Calculated properties

Compound	Symmetry	System	Functional	Remark	Result
layered perovskite Sr2RuO4	I4/mmm	Fe substituting for Ru, 1 in 5	r2SCAN+rVV10	doubtful: the average over energy may be far from the value at the Fermi level itself, and can even change the other way	mean density of states in a window of roughly ±0.4 eV centred on E_F 0.172 states/eV per atom; spin polarisation near the Fermi level -88.50 %
LaZr2Ir2	I4/mmm	neutral Ir interstitial, 25-atom cell	r²SCAN	-	mean density of states in a window of roughly ±0.4 eV centred on E_F 0.674 states/eV per atom
MgY3Sc3Se8	#166	neutral point defect Sc_i, supercell of 30 atoms	LDA	-	mean density of states in a window of roughly ±0.4 eV centred on E_F 0.478 states/eV per atom
Hf2Ni2Si3	P21/m	neutral Si vacancy (6-fold site), 28-atom cell	HSE06	-	mean density of states in a window of roughly ±0.4 eV centred on E_F 0.312 states/eV per atom
LaFeCoB2	#119	-	HSEsol	doubtful: the average over energy may be far from the value at the Fermi level itself, and can even change the other way	mean density of states in a window of roughly ±0.4 eV centred on E_F 0.219 states/eV per atom
Rh (rhodium metal)	#225	point defect Pb_Rh, 1 of 27 replaced	GGA-PBEsol	-	mean density of states in a window of roughly ±0.4 eV centred on E_F 1.428 states/eV per atom
Ti7VC2N6	#1	neutral point defect v_Ti (site 6 of 7), supercell of 32 atoms	r²SCAN	-	mean density of states in a window of roughly ±0.4 eV centred on E_F 0.374 states/eV per atom
Fe5Ni3B4	#38	neutral point defect Fe_Ni (next to 4 B, 5 Fe and 6 Ni), supercell of 36 atoms	HSE12s	-	mean density of states in a window of roughly ±0.4 eV centred on E_F 0.269 states/eV per atom; spin polarisation near the Fermi level -23.20 %; net magnetic moment of the simulation cell (spin only) 51.59 μB; maximum atom-resolved spin moment 3.313 μB
HfTa3Ge2	#42	-	r2SCAN-L	-	mean density of states in a window of roughly ±0.4 eV centred on E_F 0.561 states/eV per atom
RhCo5Pt2	I4/mmm	neutral Rh vacancy, 32-atom cell	GGA-PBEsol	-	mean density of states in a window of roughly ±0.4 eV centred on E_F 1.274 states/eV per atom; spin polarisation near the Fermi level -48.28 %; net magnetic moment of the simulation cell (spin only) 40.36 μB; maximum atom-resolved spin moment 1.856 μB
Pb6Se5	#12	point defect Bi_Pb (site 2 of 2), 1 of 18 replaced	HSEsol	-	mean density of states in a window of roughly ±0.4 eV centred on E_F 0.201 states/eV per atom
Zr2Pt3Se10	P-3m1	neutral Zr vacancy, 45-atom cell	HSE12s	-	mean density of states in a window of roughly ±0.4 eV centred on E_F 0.242 states/eV per atom
Pt5Al3	#55	point defect As_Al (next to 2 Al and 10 Pt), 1 of 12 replaced	r²SCAN	-	mean density of states in a window of roughly ±0.4 eV centred on E_F 0.313 states/eV per atom
ZrTaCo4	#216	neutral point defect V_Co, supercell of 24 atoms	GGA-PBEsol	-	mean density of states in a window of roughly ±0.4 eV centred on E_F 1.344 states/eV per atom; net magnetic moment of the simulation cell (spin only) 0.000 μB; maximum atom-resolved spin moment 0.000 μB
Pd2Si (palladium silicide)	#225	-	LDA (VWN)	-	mean density of states in a window of roughly ±0.4 eV centred on E_F 0.482 states/eV per atom
Sc3InO2	#59	point defect Cd_In, 1 of 4 replaced	optB86b-vdW	-	mean density of states in a window of roughly ±0.4 eV centred on E_F 0.354 states/eV per atom